Computed values

Within optB88-vdW//rev-vdW-DF2, RhCl(CO)2* ⟶ Rh(CO)2* + Cl* on a 7.6 nm⁻² I-precovered, Si-terminated RhSi(011) surface (MnP type, b < a < c) (slab area 1.58 × 10⁻¹⁴ cm² per cell) (remark: the same calculation in rev-vdW-DF2 missed its lab check on clean surfaces' barriers; the saddle is mainly another motion than the bond's breaking) is found to have an activation barrier from the adsorbed reactant of 1.17 eV.
Within DFT (r2SCAN), Os migration by the interstitial mechanism in HfB2 (space group P6/mmm) is found to have a magnetic moment of Os (in the lowest state) of 0 μB, a relaxation volume (in the lowest state) of 31.3 Å³, a shortest Os-B distance (in the lowest state) of 2.02 Å and a shortest Os-Hf distance (in the lowest state) of 2.61 Å.
Within PBEsol on HSE06 geometries, Cr on Ti's site in tetragonal SrTiO3 (space group I4/mcm) (charge 0, spin 1, about C1 symmetry, nucleus: Ti with 6 O at 1.87 to 2.06 Å, 3.86 Å from the atom with the most spin, mean of 2 alike) (remark: not checked against measurements; some of the distortion may be the host's own) is found to have a quadrupole coupling eQVzz/h of ⁴⁷Ti of 3.84 MHz.
the reaction Rh(hfac)(CO)2(g) + 3/8 Al(CH3)3(g) → Rh(s) + 3/8 Al(hfac)(CH3)2(g) + 1/2 Hhfac(g) + 3/8 CH2CF2(g) + 9/4 CO(g) (Hhfac: hexafluoroacetylacetone (enol), hfac: hexafluoroacetylacetonate) was studied in RPBE//rev-vdW-DF2 (remark: this method missed its lab check, putting depositions too far uphill), where its electronic reaction energy equals 1.11 eV, its reaction free energy with each gas at 1 bar (200 °C) equals -0.51 eV, its reaction free energy with each gas at 1 bar (300 °C) equals -0.82 eV and its reaction free energy with each gas at 1 bar (400 °C) equals -1.12 eV.
Within hybrid DFT (HSE06), near-interfacial O_i defect in an a-HfO2/a-InGaZn4O7 stack (on the a-InGaZn4O7 side, 4.0 Å from interface 2, bonds: 1 O at charge +2, 4 Zn at charge -2) (remark: one site in one model; the glass itself may hold the carrier; this method missed its lab check; includes rebonding) is found to have a mass-weighted displacement ΔQ between the charge states (0/-2) of 16.1 amu^½ Å.
Within DFT (r2SCAN), F occupying the oxygen site in amorphous 4:1:1 In-Ga-Zn oxide (O site, d(In–O) = 2.07, 2.10, 2.23 Å in the defect-free cell) (remark: a learned potential made the glass; not checked against measurements; one site in one model; includes a lasting rearrangement of the glass) is found to have a Fermi level, counted upwards from the conduction band minimum, at which the ion takes two electrons and parts into a neutral O vacancy and a distant ion (charge +1) of 1.01 eV.
the reactant complex of the gas-phase abstraction Pt(MeCp)(CH3)3 + O → Pt(MeCp)(CH2)(CH3)2 + OH (triplet) was studied in PW6B95-D3(BJ)//ωB97X-D3(BJ) (remark: not checked against measurements), where its enthalpy at 298 K relative to the separated reactants equals -52.0 kJ/mol.
Within transition-state theory with Eckart tunneling on CCSD(T)//ωB97X-D3(BJ), the protonolysis reaction TaH2F3(g) + H2(g) → TaH3F2(g) + HF(g) (remark: the same calculation in ωB97M-V missed its lab check on rates; its basis overbinds saddles with such heavy atoms, so the barrier is probably too low) is found to have a log10 of the rate constant in cm³ molecule⁻¹ s⁻¹ (100 °C, high-pressure limit) of -31.6, a log10 of the rate constant in cm³ molecule⁻¹ s⁻¹ (200 °C, high-pressure limit) of -27.5, a log10 of the rate constant in cm³ molecule⁻¹ s⁻¹ (300 °C, high-pressure limit) of -24.8 and a log10 of the rate constant in cm³ molecule⁻¹ s⁻¹ (400 °C, high-pressure limit) of -22.8.
Within LAK on r²SCAN geometries, an O atom (bonded to 2 In and 1 Ga at 1.81 to 2.13 Å) in indium gallium oxide (amorphous, 3 In per 1 Ga) (sample 6, generated by quenching, no defect introduced) (remark: such values missed their lab check; a learned potential made the glass) is found to have a quadrupole coupling C_Q of ¹⁷O of 4.99 MHz.
Within PBE0-D3(BJ)/SMD//B3LYP-D4, the reaction of the OH⁻ anion with GaCl2(H2O)–SbH2 (model compound for GaSb) that cleaves the Ga–Sb linkage in water (3 additional explicit water molecules, 1 M etchant, hydrolysis) (remark: this method missed its lab check; the change with temperature is unreliable; the metal has fewer neighbors than in many solids, so may react far more easily than its film; the metal may hold too few waters; ωB97M-V's barriers on metals are below measured ones) is found to have a log10 of the Eyring rate per bond in s⁻¹ (80 °C, 1 mol/L of etchant) of -1.9.
Within r²SCAN+rVV10 on rev-vdW-DF2 geometries, an ordered monolayer of the alkyne C20H38 (R-C≡CH → RCC* + ½ H2, R = octadecyl) on clean Co(0001) single-crystal surface (remark: this kind of calculation missed its lab check) is found to have a packing density with the lowest energy per molecule (out of 3.81, 4.76 and 5.44) of 3.81 molecules/nm².
Within hybrid DFT (HSE06), the Te(Si)–Au(Si) pair in elemental silicon (spin-1/2 center with charge 0, near-Cs symmetry) is found to have a net spin on all the Au atoms of 0.19 electrons, a net spin on all the Si atoms of 0.80 electrons and a net spin on all the Te atoms of 0.01 electrons.
Within ωB97M-V//r²SCAN+rVV10, the reaction Hf-N-H* + TiCl4 → Hf-N-TiCl3* + HCl (next cycle's ligand exchange; following N-H* + HfCl4 → N-HfCl3* + HCl and then N-HfCl3* + NH3 → N-HfCl2(NH2)* + HCl and then N-HfCl2(NH2)* + NH3 → N-HfCl(NH2)2* + HCl and then N-HfCl(NH2)2* + NH3 → N-Hf(NH2)3* + HCl; the grafted Hf is bonded to one N and two NH2 of the surface) on β-Si3N4(0001) with 6.0 NH2 and 6.0 NH per nm² (1.50 nm² cell) (remark: r2SCAN+rVV10 missed its lab check on barriers; a higher saddle may lie on the way; a lower path may exist; the saddle covers only a later part of the step; the saddle covers only part of the step; the saddle may be that of another motion) is found to have a reverse barrier (from the adsorbed products) of 0.71 eV.
Platinum atoms randomly occupying molybdenum lattice sites in molybdenum (space group Im-3m, no. 229) (concentration of 12.0 per 100 host sites) was studied in DFT-PBEsol, where its density of states at the Fermi level equals 0.75 states/(eV atom).
Zn/m-HfO2(-111) (single adatom, clean surface) was studied in transition-state theory on HSE06//r²SCAN+rVV10 with r²SCAN+rVV10's prefactor (remark: the same calculation in r2SCAN+rVV10 missed its lab check on barriers), where its rate per path of hopping in the easiest direction (25 °C) equals 6.5e+11 s⁻¹ and its rate per path of hopping in the easiest direction (100 °C) equals 1.4e+12 s⁻¹.
the reaction Si2H6* → SiH3SiH2* + H* on Si-terminated NbSi2(10-12) precovered with 5.2 I per nm² (1.53 nm² cell) was studied in optB88-vdW//rev-vdW-DF2 (remark: the same calculation in rev-vdW-DF2 missed its lab check on clean surfaces' barriers; the layer rearranges into a higher form than its reference, and a lower one may exist; no saddle, as the path falls straight to the products), where its energy of the proposed path's top above the separately adsorbed products equals 0.73 eV.
Within PBEsol ΔSCF on r²SCAN+rVV10 geometries, a C atom (bonded to 2 O and C, and to C of the surface) of intact adsorbed acetic acid on clean 4H-SiC (11-20) (surface concentration Γ = 0.93 nm⁻²) (remark: not checked against measurements; at best metastable, as a reacted form is lower) is found to have a core-level C 1s binding-energy shift (relative to C bonded to 2 O and C in gaseous AcOH) of -1.70 eV.
Within HISS, the H(i) defect in fluorite calcium difluoride (net spin moment: 0 μB for charge +1, 1 μB for charge 0) (remark: one charge is never the lowest (negative U); from an extrapolated curve; such values missed their lab check) is found to have a relaxation energy (charge 0, from the geometry of charge +1) of 7.15 eV.
the reactant complex of the gas-phase ligand exchange TaI5 + Al(N(CH3)2)3 → Ta(N(CH3)2)I4 + Al(N(CH3)2)2I (singlet spin state) was studied in ωB97X-D3(BJ), where its entropy at 298 K and 1 bar relative to the separated reactants equals -174.7 J/(mol K) and its total Hirshfeld charge on the first reactant's atoms equals 0.20 e.
an extra W atom in amorphous GeS2 (charge +2, Fermi level at mid-gap, mean over cells' lowest sites) was studied in DFT (r2SCAN) (remark: not checked against measurements; a learned potential made the glass; the guest binds to a flaw of the glass in some cells), where its solution energy (against bulk W) equals 0.42 eV and its solution energy (against a free W atom) equals -7.50 eV.
The H(i)–W(Hf) pair in ordered Hf0.5Zr0.5O2 (space group Pc, no. 7) (M_tot = 2 μ_B at q = +1, M_tot = 1 μ_B at q = 0, metastable state at q = 0) was studied in HSE06 + one-dimensional multiphonon theory (remark: near or past the s-wave limit, so it only shows fast capture; such values missed their lab check badly, and real capture can be far faster), where its direct multiphonon capture cross-section at 300 K (electron capture at charge +1) equals 1.3e-13 cm², its direct multiphonon capture cross-section at 150 K (electron capture at charge +1) equals 2.8e-13 cm², its direct multiphonon capture cross-section at 450 K (electron capture at charge +1) equals 7.5e-14 cm², its direct multiphonon capture coefficient at 300 K (electron capture at charge +1) equals 1.1e-06 cm³/s and its activation energy of the capture cross-section near 300 K (electron capture at charge +1) equals -0.03 eV.
Within DFT (r2SCAN), Pd diffusion along the Σ5 (210)[001] symmetric tilt grain boundary in fcc Ir (remark: this method missed its lab check) is found to have an energy of the substitutional Pd above the most stable state of Pd there of 0.00 eV, an energy of the pair of substitutional Pd and a vacancy on Ir sites above the most stable state of Pd there of 1.27 eV and an energy of the Pd interstitial or interstitialcy above the most stable state of Pd there of 1.84 eV.
Within HSE06 on r²SCAN+rVV10 geometries, Hf0.5Zr0.5O2 in the monoclinic P21/c phase (Hf16Zr16O64 SQS supercell, one configuration, matched to the polar phase's (011) plane at -3% biaxial strain, own lowest-energy orientation) (remark: not checked against measurements) is found to have an energy relative to the polar Pca21 film of -127.4 meV per formula unit.
Within r²SCAN on r²SCAN+rVV10 geometries, a C atom (in C4H10GaO3; bonded to 2 H, C and Ga; C-C 1.51 Å, C-Ga 1.98 Å) of the adsorbed product of the step O-GaEt2* + O3 → O-GaEt(CH2CH2-OOOH)* (earlier: GaEt3 binds at O-H and loses Et as C2H6) on (010) β-Ga2O3 hydroxylated to 5.8 bridging and 5.8 terminal OH/nm² (surface concentration Γ = 0.73 nm⁻²) (remark: the product may have lower forms) is found to have a Bader charge of C (ground state) of -0.29 e, a Bader charge of C (with the core hole, counting its charge) of -1.15 e and an adsorbate's gain of Bader electrons with the core hole (which overstates the charge transfer) of 0.16.
An O atom (bonded to 2 In and 2 Zn; 1.91 Å from the defect) at interstitial H (charge -1; as a hydroxyl; nearest metals Zn at 2.4 Å, In at 2.4 Å, Zn at 2.4 Å, In at 2.5 Å and Zn at 2.9 Å) in amorphous In-Ga-Zn oxide (In:Ga:Zn = 5:1:6) was studied in LAK on r²SCAN geometries (remark: such values missed their lab check; a learned potential made the glass; the structure isn't a minimum in HSE06; it may ionize in a larger cell; metals trap two of the electrons, and in HSE06 such forms are almost never as stable as charge +1), where its quadrupole coupling C_Q of ¹⁷O equals 3.89 MHz.
An ordered monolayer of the carboxylic acid C11H5F17O2 (R-COOH → RCOO* + ½ H2, R = 1H,1H,2H,2H-perfluorodecyl) on clean Re(0001) single-crystal surface (3.81 × 10¹⁴ molecules/cm², 1 per cell) was studied in BEEF-vdW on rev-vdW-DF2 geometries (remark: not checked against measurements), where its reaction energy per molecule (from the uncoated surface and the gas, negative if favourable) equals -1.85 eV and its work function of the uncoated surface equals 5.24 eV.
Within LAK on r²SCAN geometries, an In atom (bonded to 6 O; 2.70 Å from the defect) at an O vacancy (charge +2; the missing O was bonded to 3 In; nearest metals In at 2.2 Å, In at 2.4 Å, In at 2.7 Å, Zn at 2.9 Å and In at 3.4 Å) in indium zinc oxide (amorphous, 5 In per 1 Zn) (remark: such values missed their lab check, which had only other elements; a learned potential made the glass) is found to have a quadrupole coupling C_Q of ¹¹⁵In of -248 MHz.
The etch step *Zr + *OH + HCl(g) + H2O(g) → *Zr-Cl + H2O(g) + H2O(g) (HCl turning OH into H2O, with H2O as the proton's relay) on monoclinic ZrO2(-111), hydroxylated, with 2.3 terminal and 2.3 μ-OH and 2.3 H2O per nm² (simulation box with 1.33 nm² in-plane area) was studied in r²SCAN+rVV10, where its change in the cell's outward dipole (after the step, with any gaseous product gone, from the surface before the step) equals -0.17 e Å.
Within DD-r²SCAN, the Va(O)–Ge(Si) pair in α-quartz silicon(IV) oxide (space group P3221, no. 154) (M_tot = 1 μ_B at q = +1, M_tot = 0 μ_B at q = 0, metastable state at q = 0) (remark: one charge is never the lowest (negative U); from an extrapolated curve; such barriers missed their lab check, and real ones can be far lower) is found to have a classical capture barrier from the configuration-coordinate curves (electron capture at charge +1) of 1.99 eV.
Within RPBE, Ni at the Σ9 (111)/(-1-15)[1-10] asymmetric tilt grain boundary in fcc Cu (boundary loaded with 1.0 solute atoms per nm²) (remark: the same calculation in r2SCAN missed its lab check; a lower structure may exist; the solute's site lies off the boundary plane) is found to have a segregation energy from its most stable site in bulk Cu (negative if bound) (most stable site) of -0.01 eV.
The Mn(Ga)–Mg(Ga) pair in gallium mononitride (charge 0, spin 3/2, about Cs symmetry, nucleus: Ga with 4 N at 1.90 to 2.01 Å, 3.23 Å from the atom with the most spin, mean of 2 alike) was studied in hybrid DFT (HSE06) (remark: the isotropic part lacks core polarization), where its isotropic ⁶⁹Ga hyperfine coupling a equals 25.7 MHz and its axial ⁶⁹Ga hyperfine coupling b (A∥ = a + 2b) equals 1.49 MHz.
Within hybrid DFT (HSE06), the O(N)–Mg(B) pair in hexagonal boron nitride (at the measured lattice, charge -1, spin 1/2, about Cs symmetry, nucleus: O with 2 B at 1.40 to 1.41 Å and 1 Mg at 2.01 Å, part of the defect, 3.48 Å from the atom with the most spin) is found to have a principal ¹⁷O hyperfine value (smallest in size) of -24.6 MHz, a principal ¹⁷O hyperfine value (middle in size) of -24.6 MHz, a principal ¹⁷O hyperfine value (largest in size) of -37.6 MHz and a core-polarization part of the isotropic ¹⁷O hyperfine coupling of 2.86 MHz.